B–C pair (neutral atoms, isolated), lowest state identified, atoms colliding head-on, vs. initial relative kinetic energy; scalar-relativistic PBE0 (remark: not checked against measurements); distance of closest approach (at 1000 eV) 0.1767 Å; distance of closest approach (at 3000 eV) 0.0878 Å
gaseous Mo(CO)4(PF3), name: tetracarbonyl(trifluorophosphine)molybdenum; binary-encounter-Bethe (BEB) theory on Hartree-Fock orbitals with an ωB97M-V threshold (remark: not checked against measurements; Hartree-Fock's electronic state may differ from DFT's); total electron-impact ionization cross section at 70 eV 19.2 Å²; total electron-impact ionization cross section at 100 eV 19.9 Å²; total electron-impact ionization cross section at 200 eV 17.3 Å²; total electron-impact ionization cross section at 500 eV 10.9 Å²; total electron-impact ionization cross section at 1000 eV 6.84 Å²
monoclinic HfO2 (P21/c), interstitial Hf, net spin 0 μB at charge 0 and 1 μB at charge -1; HSE (remark: such barriers missed their lab check, and real ones can be far lower); classical capture barrier from the configuration-coordinate curves (electron capture at charge 0) 0.04 eV
the gas-phase dissociative ionization e⁻ + GaMe3 → GaMe2 + CH3⁺ + 2 e⁻; B2GP-PLYP-D3(BJ)//ωB97X-D3(BJ) (remark: not checked against measurements); thermochemical threshold energy at 0 K 12.95 eV
BH2OH* on Mo(321); rev-vdW-DF2 (remark: this method missed its lab check); adsorption energy (negative if bound) -2.10 eV; formation energy (against BH3(g), H2O(g) and H2(g)) -3.53 eV
OH-covered β-Ga2O3(010) (terminal hydroxyl density 5.8 nm⁻², bridging hydroxyl density 5.8 nm⁻²), C atom (in C6H6N; bonded to H and 2 C; one of 5 alike) of the adsorbed product of the step OH* + aniline → NHPh* + H2O, adsorbate coverage of 0.73 per nm²; PBEsol ΔSCF on r2SCAN+rVV10 geometries (remark: its lab check passed, but had no case like this; the product may have lower forms); core-level C 1s binding energy (from the vacuum level of the adsorbate-free surface, calibrated to one measured line) 288.75 eV
aqueous conversion of [In(OH)4(H2O)]⁻ (trigonal bipyramidal, singlet) to [In(OH)4]⁻ (tetrahedral, singlet), stoichiometry completed with H₂O(l); ωB97M-V/SMD//B3LYP-D4 with 12 explicit outer waters and a learned potential's vibrations (remark: not checked against measurements; unsure by about 10 kJ/mol); standard Gibbs energy change at 25 °C 9.0 kJ/mol
cubic GaP, oxygen-for-phosphorus substitution, total spin moment of 1 μB in the 0 charge state and 0 μB in the -1 charge state; DD-r2SCAN; mass-weighted displacement ΔQ between the charge states (0/-1) 8.55 amu^½ Å; largest displacement of an atom between the charge states (0/-1) 0.75 Å
AlN with an amorphous structure, reaction Al-N + H2 → Al-H + H-N of one molecule with one Al-N bond, at the bond with the most stable TS found; r2SCAN on r2SCAN+rVV10 geometries (remark: barely checked against measurements; a learned potential made the glass; probably about 0.2 eV too low, to judge by coupled cluster on molecules; the search is unsure in glasses with a metal; the molecule may have easier ways to react); activation barrier (from the molecule's lowest state beside the bond) 0.31 eV
the Au vacancy on Al/Au-terminated P21/m AuAl(10-1), ideal cut, lowest-energy termination, cell with β = 92°; RPBE + transition-state theory with r2SCAN vibrations (remark: the same calculation in r2SCAN missed its lab check on pure metals' adatoms; a lower path may exist; this ideal face wouldn't be stable in equilibrium); log10 of the defect's own diffusion coefficient in cm²/s at 300 °C (along [010]) -5.2; log10 of the surface mass-transport diffusivity δD in cm³/s at 100 °C (along [010], stoichiometric crystal) -23.4; log10 of the surface mass-transport diffusivity δD in cm³/s at 300 °C (along [010], stoichiometric crystal) -19.0; log10 of the surface mass-transport diffusivity δD in cm³/s at 400 °C (along [010], stoichiometric crystal) -17.7
an adlayer of N(CH3)2 on Si-terminated CoSi2(111), 1.12 nm² cell; rev-vdW-DF2; work function (3.6 per nm²) 3.21 eV; mean Bader charge per adsorbate (3.6 per nm²) -0.67 e; work function (4.5 per nm²) 3.19 eV; mean Bader charge per adsorbate (4.5 per nm²) -0.69 e; work function (5.4 per nm²) 3.30 eV; mean Bader charge per adsorbate (5.4 per nm²) -0.70 e
an extra Al atom in hydrogenated amorphous silicon nitride (SiN:H) with 20% H, charge +1, mean over cells; DD-PBE0 on r2SCAN geometries (remark: not checked against measurements; the glass is a bond-switching model; may be too low, as a lower state was found; a lower path may be missing; the guest binds to a flaw of the glass in some cells); barrier to migrate 10 Å from its lowest site 3.64 eV
a-Ta2O5 (4.7 OH/nm²), reaction O-H* + MoCl5 → O-MoCl4* + HCl at a full inhibitor layer of ethanol (bound by EtOH + OH* → C2H5O* + H2O; 4.7 per nm²), less one molecule per cell,, 1.27 nm² supercell; rev-vdW-DF2//r2SCAN+rVV10 (remark: not checked against measurements; a surface atom is drawn up, over an unknown barrier; one patch of a glass that a learned potential made; the slab has a lower form; the top may be a constrained point on the way into the layer); transition-state energy (relative to the separated reactants) -0.05 eV; shift of the transition-state energy by the inhibitor (inhibited less uninhibited surface, each at its best site) 1.90 eV
amorphous In-Ga-Zn oxide (In:Ga:Zn = 2:3:1), O atom (bonded to 2 Ga and 1 Zn; 3.14 Å from the defect) at interstitial H (charge +1; as a hydroxyl; nearest metals Ga at 2.4 Å, Ga at 2.7 Å, In at 2.7 Å, Zn at 2.8 Å and Ga at 2.9 Å); r²SCAN (remark: such values missed their lab check; a learned potential made the glass); quadrupole coupling C_Q of ¹⁷O 5.65 MHz; field-gradient asymmetry η 0.30
a-SiO2 with 4.1 OH/nm², reaction O-H* + BCl3 → O-BCl2* + HCl (first ligand exchange), 1.45 nm² surface cell; transition-state theory on r2SCAN+rVV10 (remark: this method missed its lab check on barriers; one patch of a glass that a learned potential made); log10 of the rate constant of crossing the barrier in s⁻¹ (from the adsorbed state, 100 °C) 9.3; log10 of the rate constant of crossing the barrier in s⁻¹ (from the adsorbed state, 200 °C) 10.1; log10 of the rate constant of crossing the barrier in s⁻¹ (from the adsorbed state, 300 °C) 10.6; log10 of the rate constant of crossing the barrier in s⁻¹ (from the adsorbed state, 400 °C) 10.9
a-InGaZnO (In:Ga:Zn = 1:2:1), In atom (neighbours O at 2.07, 2.11, 2.21, 2.23 and 2.28 Å; nearest metal Ga at 2.98 Å; 3.61 Å from the defect) at an O vacancy holding one H (charge 0; as H on metal; the missing O was bonded to 1 In and 2 Ga; nearest metals Ga at 1.9 Å, In at 2.6 Å, Ga at 2.7 Å, In at 3.0 Å and In at 3.6 Å); LAK on r2SCAN geometries (remark: a learned potential made the glass; this form is never the stable one in HSE06); net s spin on the atom (in its PAW sphere) 0.001 electrons; net p spin on the atom (in its PAW sphere) -0.001 electrons; net d spin on the atom (in its PAW sphere) 0.001 electrons